Calculated properties

According to GFN1-xTB (tight binding), zinc blende SiGe has a G_H of 39.16 GPa, a Young's modulus E in the Hill approximation of 100.3 GPa, an E − E(Imm2) of 12.74 meV per atom, a Poisson's ratio (Voigt–Reuss–Hill average) of 0.281 and an estimated Vickers hardness (empirical correlation) of 5.913 GPa.

At the DFT-PBEsol level, Sc2InN3 (space group I4/mmm) shows a G_H of 131.9 GPa, a Young's modulus E in the Hill approximation of 324.2 GPa, a stiffness matrix element C11 of 398.7 GPa, a stiffness matrix element C12 of 85.62 GPa and a stiffness matrix element C13 of 122.6 GPa.

According to PW91, K10N3I (space group No. 187) has a G_H of 5.30 GPa, a Young's modulus E in the Hill approximation of 14.14 GPa, a stiffness matrix element C11 of 22.47 GPa, a stiffness matrix element C12 of 12.63 GPa, a stiffness matrix element C13 of 7.09 GPa and a stiffness matrix element C33 of 29.74 GPa.

At the PET-OMat-S (machine-learned potential) level, WNb3O8 (space group Pmmm) shows a G_H of 86.76 GPa, a Young's modulus E in the Hill approximation of 231.2 GPa, a Poisson's ratio (Voigt–Reuss–Hill average) of 0.332, a longitudinal sound velocity v_l (polycrystalline) of 7.211 km s⁻¹, a polycrystalline shear wave velocity of 3.615 km s⁻¹ and a Debye temperature (elastic) of 522.8 K.